| crystal | symmetry | system | method | remark | result |
|---|---|---|---|---|---|
| hydroxylated monoclinic HfO₂ (1̄11) facet with 2.3 terminal OH and 2.3 μ-OH groups per nm² | - | C atom (bonded to H and 2 C) of intact adsorbed acetylacetone (enol), surface coverage 0.76 nm⁻² | r2SCAN on r2SCAN+rVV10 geometries | at best metastable, as a reacted form is lower; a bond of the surface opens | C Bader charge (ground state) 0.03 e; net Bader charge of the core-ionized carbon atom, core-hole charge included -1.19 e; adsorbate Bader electron gain in the core-hole state (overstates charge transfer) 0.22 |
| diamond cubic Si | Fd3̄m | O substitutional (OSi), charge 0, C2v symmetry, local vibrational mode: the 2nd highest of 2, mostly of atoms other than the defect's O | HSE06 at r2SCAN's lattice | - | harmonic frequency calculated in the 64-atom host supercell with one k-point 552 1/cm |
| Cr on W's site beside O on Se's site in free-standing monolayer 2H-WSe2 | - | - | HSE06 | such values missed their lab check | trap level Et − Ev (0/−) 1.30 eV; trap depth Ec − Et (0/−) 0.78 eV; ε(0/-1) − E_vac -4.18 eV; trap level Et − Ev (−/2−) 2.46 eV; trap depth Ec − Et (−/2−) -0.38 eV; ε(-1/-2) − E_vac -3.01 eV |
| gas-phase dissociation AlH3(PMe3)⁺ (in loosely held pieces) → AlH3 + PMe3⁺ | - | - | ωB97M-V//ωB97X-D3(BJ) | not checked against measurements | dissociation energy at 0 K 1.00 eV |
| a single Cu adatom on Cu(100) with Pd in a quarter of its top layer | - | - | r2SCAN+rVV10 | not checked against measurements; the added element's arrangement is assumed | Ea for hopping along the fast-diffusion direction 0.630 eV; energy barrier for the exchange mechanism with a surface atom 0.908 eV |
| In₂O₃ in the amorphous state | - | In atom (bonded to 5 O; to 6 O without the defect; 2.48 Å from the defect) at an O vacancy (charge 0; the missing O was bonded to 4 In; nearest metals In at 1.6 Å, In at 1.8 Å, In at 2.4 Å, In at 2.5 Å and In at 3.7 Å) | HSE06 on r2SCAN geometries | such values missed their lab check, which had only other elements; a learned potential made the glass | ¹¹⁵In NMR quadrupolar coupling parameter C_Q -292 MHz |
| amorphous mixed oxide of indium, gallium and zinc in the atomic proportions 10:1:1 | - | O atom (bonded to 2 In and 1 Ga; 3.06 Å from the defect) at interstitial H (charge -1; as a hydroxyl; nearest metals In at 2.6 Å, Ga at 2.7 Å, In at 2.7 Å, In at 2.7 Å and In at 2.8 Å) | r2SCAN | not checked against measurements; a learned potential made the glass; it may ionize in a larger cell; metals trap two of the electrons, and in HSE06 such forms are almost never as stable as charge +1; without the cell's charged background, about 0.2 eV higher per unit of positive charge; with the core hole its sign may differ | initial-state O 1s core-level shift (CLS) from the mean O binding energy in the defect-free film 0.12 eV; O 1s binding energy shift without final-state effects, relative to the same atom in the absence of the defect 0.27 eV |
| Pt–Pb pair (neutral atoms, isolated) | - | lowest-energy electronic solution found, head-on encounter, energy as ECM | scalar-relativistic Hartree-Fock | not checked against measurements | apsis of the collision at 300 eV 1.061 Å; apsis of the collision at 1000 eV 0.803 Å; apsis of the collision at 3000 eV 0.602 Å |